Computed values

With r2SCAN, we obtain for CaCuZn [Pnma] a magnitude of e²qQ/h at the Cu site of 9.55 MHz, a max. NQR freq. (Cu) of 4.79 MHz, a principal EFG component V$_{zz}$ at the Zn site of 1.41 ×10²¹ V/m², a zinc electric field gradient (EFG) asymmetry parameter of 0.23, a magnitude of e²qQ/h at the Zn site of 4.15 MHz and a max. NQR freq. (Zn) of 1.23 MHz.

Calculations on LaScRuGe2 [I-4m2] with r2SCAN yield a magnitude of e²qQ/h at the Sc site of 7.35 MHz, a max. NQR freq. (Sc) of 1.57 MHz, a principal EFG component V$_{zz}$ at the Ru site of 0.06 ×10²¹ V/m², a ruthenium electric field gradient (EFG) asymmetry parameter of 0.00, a magnitude of e²qQ/h at the Ru site of 0.658 MHz and a max. NQR freq. (Ru) of 0.197 MHz.

With r²SCAN+rVV10, we obtain for TlNa$_2$SbS$_4$ [P$\bar{4}$2$_1$c] a magnitude of e²qQ/h at the S site of 31.7 MHz and a max. NQR freq. (S) of 15.9 MHz.

Calculations on V$_2$NaO$_4$ [C2/c] with r²SCAN+U yield a magnitude of e²qQ/h at the V site of 5.43 MHz and a max. NQR freq. (V) of 1.08 MHz.

Calculations on RuLaSb$_2$ [P4/nmm] with r²SCAN+rVV10 yield a magnitude of e²qQ/h at the Ru site of 0.591 MHz and a max. NQR freq. (Ru) of 0.177 MHz.

With r²SCAN+U, we obtain for MgMnO2 [Fd-3m] a magnitude of e²qQ/h at the Mn site of 7.61 MHz, a max. NQR freq. (Mn) of 2.28 MHz, a principal EFG component V$_{zz}$ at the O site of 0.039 ×10²¹ V/m², an oxygen electric field gradient (EFG) asymmetry parameter of 0.63, a magnitude of e²qQ/h at the O site of 0.024 MHz and a max. NQR freq. (O) of 0.007 MHz.

Calculations on PdBaGe$_2$ [R$\bar{3}$m] with r2SCAN yield a magnitude of e²qQ/h at the Pd site of 75.7 MHz, a max. NQR freq. (Pd) of 22.7 MHz, a principal EFG component V$_{zz}$ at the Ge site of -1.44 ×10²¹ V/m², a germanium electric field gradient (EFG) asymmetry parameter of 0.00, a magnitude of e²qQ/h at the Ge site of 6.82 MHz and a max. NQR freq. (Ge) of 1.14 MHz.

Calculations on LaPtCuGa2 [P4/nmm] with r2SCAN yield a magnitude of e²qQ/h at the Cu site of 10.9 MHz and a max. NQR freq. (Cu) of 5.46 MHz.